DFT results

hexagonal WOs3 (P6_3/mmc, No. 194), (20-21) surface by r2SCAN -> surface energy 3.5 J/m2
orthorhombic Sm2Ir2Cd (Immm, No. 71), (001) surface by r2SCAN -> surface energy 1.3 J/m2
La16VSi11 (P-4), (100) surface by r2SCAN (remark: perhaps lowered by a distortion) -> surface energy 0.8 J/m2
monoclinic Rh2Ga5 (C2/c, No. 15), (10-1) surface by r2SCAN -> surface energy 1.0 J/m2
cubic Sc3AgN (Pm-3m, No. 221), (310) surface by r2SCAN -> surface energy 1.6 J/m2
orthorhombic ReO2F3 (Cmce, No. 64), (001) surface by r2SCAN+rVV10 -> surface energy 0.1 J/m2
triclinic Pr3Re2O9 (P-1, No. 2), (1-11) surface by r2SCAN -> surface energy 1.0 J/m2
cubic WPt (Fd-3m, No. 227), (110) surface by r2SCAN -> surface energy 2.4 J/m2
cubic PmAg4Cd (F-43m, No. 216), (100) surface by r2SCAN -> surface energy 1.1 J/m2
triclinic Ag2HgGeTe2S2 (P1, No. 1), (010) surface by r2SCAN -> surface energy 0.2 J/m2
triclinic Mg2Zr5O12 (P1, No. 1), (111) surface by r2SCAN -> surface energy 1.1 J/m2
VSbO4 (I41md), (332) surface by r2SCAN -> surface energy 0.7 J/m2
Ti7Ta8PtC16 (P-1), (013) surface by r2SCAN -> surface energy 1.5 J/m2
GdMgPt (P-62m), (21-30) surface by r2SCAN -> surface energy 1.1 J/m2
CsK2Au3Sb2 (R-3m), (0001) surface by r2SCAN+rVV10 (remark: may be polar) -> surface energy 0.5 J/m2
triclinic NaCa7(O2)8 (P1, No. 1), (011) surface by r2SCAN -> surface energy 0.7 J/m2
rhombohedral Nd2Ga2Sb (R-3m, No. 166), (01-15) surface by r2SCAN -> surface energy 0.8 J/m2
triclinic K8Ag8Bi7AlCl40 (P-1, No. 2), (101) surface by r2SCAN (remark: perhaps lowered by a distortion) -> surface energy 0.2 J/m2
Na7Sr8Mn8PdH48 (P1), (100) surface by r2SCAN -> surface energy 0.4 J/m2
ZrMoO4 (P2/c), (111) surface by r2SCAN+U+rVV10 -> surface energy 1.6 J/m2
Cu2ZnSnTeSe3 (P1), (112) surface by r2SCAN+rVV10 (remark: may be polar) -> surface energy 0.5 J/m2
CaMg8Hg3Se12 (P1), (1-14) surface by r2SCAN -> surface energy 0.4 J/m2
Nb48Si15As (P1), (1-10) surface by r2SCAN -> surface energy 2.2 J/m2
LaY17Bi6O36 (P1), (001) surface by r2SCAN -> surface energy 0.9 J/m2